Task: estimate the r2SCAN + Boltzmann transport with a constant relaxation time result for Au2Bi (Fd-3m) (r2SCAN structure) (remark: this method missed its lab check on Hall coefficients for a constant mean free path).
Answer: ordinary weak-field Hall coefficient at 295 K (negative if electron-like) 0.867 ×10⁻¹⁰ m³/C

Q: What does DFT (LDA) give for wurtzite AlN co-doped with Li (2.08% of cation sites) and Hf (4.17% of cation sites) (fully relaxed, single Al45Hf2LiN48 SQS) (remark: the same calculation in r2SCAN+rVV10 missed its lab check)?
A: The optical permittivity perpendicular to c is 4.62 and the optical permittivity along c is 4.88.

Q: What does HSE06 on r2SCAN geometries give for a Ga atom (neighbours O at 1.85, 1.93, 1.93, 1.98 and 2.10 Å; nearest metal Ga at 2.83 Å; 5.07 Å from the defect) at an O vacancy holding one H (charge 0; as H on metal; the missing O was bonded to 2 Ga and 1 Zn; nearest metals Ga at 1.8 Å, Ga at 2.1 Å, Zn at 2.4 Å, Ga at 3.6 Å and Ga at 3.6 Å) in amorphous Ga-Zn-O with Ga:Zn = 2:1 (remark: a learned potential made the glass; it may ionize in a larger cell; this form is never the stable one in HSE06)?
A: The net s spin on the atom (in its PAW sphere) is 0.006 electrons, the net p spin on the atom (in its PAW sphere) is 0.003 electrons and the net d spin on the atom (in its PAW sphere) is 0.001 electrons.

Q: What does HSE06 on r2SCAN geometries give for Ge (Fd-3m) doped with 0.781 at.% substitutional Sn (3.4×10²⁰ cm⁻³) (periodic arrangement of neutral dopant atoms, undoped bulk r2SCAN cell dimensions, without spin-orbit coupling, E_CBM evaluated at L) (remark: not checked against measurements)?
A: The band velocity relative to the undoped band's (corrected for the array's band folding, conduction band, at the level that one electron per dopant would reach) is 1, the spectral weight kept by the unfolded band (conduction band, at the level that one electron per dopant would reach) is 99 %, the share of the band on Sn (conduction band, at the level that one electron per dopant would reach) is 0.4 % and the share of the band on the replaced atom before doping (conduction band, at the level that one electron per dopant would reach) is 0.8 %.

Q: What does hybrid DFT (HSE06) give for F on O's site in monoclinic HfO2 (P21/c) (charge 0, spin 1/2, on the O site with 3 Hf at a mean 2.08 Å, about C1 symmetry, nucleus: Hf with 7 O at 2.04 to 2.26 Å, 5.66 Å from the atom with the most spin) (remark: hardly checked against measurements for such a metal; the orbital term is left out, and may be large; the isotropic part lacks core polarization)?
A: The isotropic ¹⁷⁷Hf hyperfine coupling a is 17.5 MHz and the axial ¹⁷⁷Hf hyperfine coupling b (A∥ = a + 2b) is -0.43 MHz.

Task: estimate the rev-vdW-DF2 result for an ordered monolayer of the thiol C18H38S (R-SH → RS* + H*, R = octadecyl, H* on a surface anion) on pristine anatase TiO2(101) (5.17 molecules per square nanometre, with 2 in the computational cell) (remark: not checked against measurements; not every molecule is bonded to the surface; protons moved, so the layer isn't quite the equation's product).
Answer: reaction energy per molecule (from the uncoated surface and the gas, negative if favourable) -2.15 eV and reaction energy per area (from the uncoated surface and the gas, negative if favourable) -11.1 eV/nm²

Q: What does PBE0-D3(BJ)/SMD//B3LYP-D4 with 12 explicit outer waters give for the reaction of [ZrCl3(OH)(H2O)2] with H⁺ and Cl⁻ in water to give [ZrCl4(H2O)2] and H2O (remark: not checked against measurements, and ωB97M-V/SMD's mean absolute error on binding constants is 1.8 log units)?
A: The log10 of the equilibrium constant at 25 °C is -5.4.

Task: estimate the hybrid DFT (HSE06) result for an Al interstitial in rhombohedral barium titanium oxide (remark: a lower state may be missing; the host's gap is unsure; this method missed its lab check).
Answer: transition level above valence band (+3/+2) 3.38 eV and transition level below conduction band (+3/+2) 0.91 eV

Q: What does ωB97M-V//ωB97X-D3(BJ) give for gaseous WSCl (name: chlorosulfidotungsten)?
A: The W 5d share of the orbital emptied by vertical ionization is 59 %, the W 6s share of the orbital emptied by vertical ionization is 20 %, the S 3p share of the orbital emptied by vertical ionization is 11 %, the Cl 3p share of the orbital emptied by vertical ionization is 7 % and the root-mean-square radius of the orbital emptied by vertical ionization is 1.6 Å.

Task: estimate the DFT (r2SCAN) result for Al on Si's site next to a vacancy of N in β-Si3N4 (P63/m) (in its lowest form at each charge) (remark: the supercell may bias an open shell's anisotropy; not checked against measurements).
Answer: lowest principal value of the elastic dipole (positive if it expands the crystal) (charge -1, Fermi level at the valence band top) -4.5 eV, middle principal value of the elastic dipole (positive if it expands the crystal) (charge -1, Fermi level at the valence band top) 4.3 eV and highest principal value of the elastic dipole (positive if it expands the crystal) (charge -1, Fermi level at the valence band top) 9.6 eV

Q: What does transition-state theory on optB88-vdW//r2SCAN+rVV10 give for the reaction Hf(NEtMe)4 → C12H31HfN4* + H* (by C-H scission; Hf(NEtMe)4 = tetrakis(ethylmethylamido)hafnium) at a full inhibitor layer of acetic acid (bound by AcOH → C2H3O2* + ½ H2; 6.7 per nm²) on bare Cu(111) surface (lateral cell area 1.48 nm², under 10 Pa of gas) (remark: not checked against measurements; the inhibitors move aside, over an unknown barrier; with estimated vibrations)?
A: The Arrhenius activation energy of the reaction from the adsorbed state (250 °C) is 2.44 eV, the log10 of the rate constant of the reaction from the adsorbed state in s⁻¹ (250 °C) is -11.1 and the log10 of the reaction probability per collision (250 °C) is -24.9.

Q: What does optB88-vdW//rev-vdW-DF2 give for Mo(HBr)(NH2)Br2_ads → Mo(NH2)Br2_ads + HBr_ads on Mo2N(001) (β phase, Mo/N surface termination) (remark: this method puts whole depositions too far uphill)?
A: The reaction energy (each species adsorbed separately) is -0.08 eV.

Q: What does ωB97M-V without VV10//ωB97X-D3(BJ) give for gaseous ZrEt (name: ethylzirconium) (remark: a ground state's spin is unsure)?
A: The dipole moment is 0.17 D.

Q: What does PBE0-D3(BJ)//ωB97X-D3(BJ) give for gaseous (SiMe2O)3 (name: hexamethylcyclotrisiloxane)?
A: The vertical ionization energy is 9.02 eV and the adiabatic ionization energy is 8.97 eV.

Task: estimate the PBEsol + non-self-consistent spin-orbit coupling on rescaled r2SCAN geometries result for a free-standing 0.96 nm diameter [0001] nanowire of Pd2Si (P-62m) (18 atoms per repeat, as Pd12Si6).
Answer: density of states at the Fermi level 0.369 states/(eV atom)

Task: estimate the ωB97M-V//ωB97X-D3(BJ) result for the gas-phase dissociative electron attachment e⁻ + NbH2 → NbH⁻ + H (remark: not checked against measurements; a ground state's spin is unsure).
Answer: thermochemical threshold energy at 0 K 2.04 eV